First-principles data

compound; case; theory; remark; result
adsorbate-free rutile-type TiO₂(110); ordered monolayer of the sulfonic acid C12H26O3S (R-SO3H → RSO3* + H*, R = dodecyl, H* on a surface anion), 5.23 molecules/nm², 2 per cell; optB88-vdW on rev-vdW-DF2 geometries; "this kind of calculation missed its lab check; sensitive to the slab's thickness; such changes were mostly too negative; not every molecule is bonded to the surface; protons moved, so the layer isn't quite the equation's product"; work function change upon coating (vacuum level shift, no band bending) -1.17 eV
clean Re(0001); ordered monolayer of the thiol C12H26S (R-SH → RS* + ½ H2, R = dodecyl), 5.08 molecules/nm², 1 per cell; rev-vdW-DF2; "this kind of calculation missed its lab check; such changes were mostly too negative"; work function difference (coated minus uncoated) -1.79 eV
bare Ir(111); ordered monolayer of the sulfonic acid C12H26O3S (R-SO3H → RSO3* + ½ H2, R = dodecyl), 3.93 molecules per nm², 1 per cell; BEEF-vdW on rev-vdW-DF2 geometries; "this kind of calculation missed its lab check; such changes were mostly too negative"; work function difference (coated minus uncoated) -0.26 eV
unmodified GaN (101̄0) surface; ordered monolayer of the amine C10H6F17N (R-NH2 → RNH2*, R = 1H,1H,2H,2H-perfluorodecyl), 2.03 molecules/nm², 1 per cell; optB88-vdW on rev-vdW-DF2 geometries; "this kind of calculation missed its lab check; such changes were mostly too negative; protons moved, so the layer isn't quite the equation's product"; work function change upon coating (vacuum level shift, no band bending) -0.31 eV
unmodified TiN (100) surface; ordered monolayer of the alkyne C20H38 (R-C≡CH → RCC* + ½ H2, R = octadecyl), 3.2 molecules/nm², 2 per cell; r2SCAN+rVV10 on rev-vdW-DF2 geometries; "this kind of calculation missed its lab check; such changes were mostly too negative"; work function difference (coated minus uncoated) 0.88 eV
bare RuAl(110); ordered monolayer of the carboxylic acid C11H5F17O2 (R-COOH → RCOO* + ½ H2, R = 1H,1H,2H,2H-perfluorodecyl), 2.66 molecules per nm², 1 per cell; BEEF-vdW on rev-vdW-DF2 geometries; "this kind of calculation missed its lab check; r2SCAN+rVV10's magnetism here may be an artefact; such changes were mostly too negative"; work function difference (coated minus uncoated) -0.38 eV
bare Ti(0001); ordered monolayer of the thiol C10H5F17S (R-SH → RS* + ½ H2, R = 1H,1H,2H,2H-perfluorodecyl), 2.69 molecules per nm², 1 per cell; r2SCAN+rVV10 on rev-vdW-DF2 geometries; "this kind of calculation missed its lab check; r2SCAN+rVV10's magnetism here may be an artefact; such changes were mostly too negative; without spin, though the layer may be magnetic"; work function difference (coated minus uncoated) -1.08 eV
bare Au(111); ordered monolayer of the alkyne C6H10 (R-C≡CH → RCC* + ½ H2, R = butyl), 3.92 molecules per nm², 2 per cell; BEEF-vdW on rev-vdW-DF2 geometries; "this kind of calculation missed its lab check; such changes were mostly too negative; without the herringbone reconstruction"; work function difference (coated minus uncoated) -1.90 eV
unmodified NiAl (110) surface; ordered monolayer of the amine C10H6F17N (R-NH2 → RNH2*, R = 1H,1H,2H,2H-perfluorodecyl), 2.47 molecules/nm², 2 per cell; optB88-vdW on rev-vdW-DF2 geometries; "this kind of calculation missed its lab check; such changes were mostly too negative; noisy by about 0.05 eV"; work function difference (coated minus uncoated) -1.15 eV
bare Ag(111); ordered monolayer of the carboxylic acid C7HF5O2 (R-COOH → RCOO* + ½ H2, R = pentafluorophenyl), 3.97 molecules per nm², 2 per cell; rev-vdW-DF2; "this kind of calculation missed its lab check; such changes were mostly too negative"; work function difference (coated minus uncoated) 1.05 eV
bare CoSi2(111), ending in a Si-Co-Si trilayer; ordered monolayer of the amine C10H6F17N (R-NH2 → RNH2*, R = 1H,1H,2H,2H-perfluorodecyl), 3.28 molecules/nm², 2 per cell; r2SCAN+rVV10 on rev-vdW-DF2 geometries; "this kind of calculation missed its lab check; such changes were mostly too negative"; work function difference (coated minus uncoated) -1.99 eV
clean Al(111); ordered monolayer of the carboxylic acid C13H26O2 (R-COOH → RCOO* + ½ H2, R = dodecyl), 4.15 molecules/nm², 2 per cell; BEEF-vdW on rev-vdW-DF2 geometries; "this kind of calculation missed its lab check; such changes were mostly too negative; a thicker slab binds a little more weakly"; work function difference (coated minus uncoated) -1.50 eV
unmodified TiC (100) surface; ordered monolayer of the phosphonic acid C4H11O3P (R-PO(OH)2 → RPO3H* + ½ H2, R = butyl), 4.29 molecules/nm², 2 per cell; r2SCAN+rVV10 on rev-vdW-DF2 geometries; "this kind of calculation missed its lab check; such changes were mostly too negative"; work function difference (coated minus uncoated) -0.17 eV
adsorbate-free rutile-type GeO₂(110); ordered monolayer of the alcohol C18H38O (R-OH → RO* + H*, R = octadecyl, H* on a surface anion), 4.2 molecules/nm², 3 per cell; optB88-vdW on rev-vdW-DF2 geometries; "this kind of calculation missed its lab check; sensitive to the slab's thickness; such changes were mostly too negative; protons moved, so the layer isn't quite the equation's product"; work function change upon coating (vacuum level shift, no band bending) -2.24 eV
m-HfO₂(1̄11) (hydroxylated, terminal OH 2.3/nm², bridging OH 2.3/nm²); ordered monolayer of the silanetriol C8H20O3Si (O-H* + R-Si(OH)3 → O-Si(OH)2R* + H2O, R = octyl), 4.58 molecules/nm², 2 per cell; r2SCAN+rVV10 on rev-vdW-DF2 geometries; "this kind of calculation missed its lab check; such changes were mostly too negative; the silanes aren't cross-linked"; work function change upon coating (vacuum level shift, no band bending) -0.98 eV
bare (11̄02) surface of α-Al₂O₃; ordered monolayer of the sulfonic acid C4H10O3S (R-SO3H → RSO3* + H*, R = butyl, H* on a surface anion), 2.74 molecules/nm², 2 per cell; BEEF-vdW on rev-vdW-DF2 geometries; "this kind of calculation missed its lab check; such changes were mostly too negative"; work function change upon coating (vacuum level shift, no band bending) -0.27 eV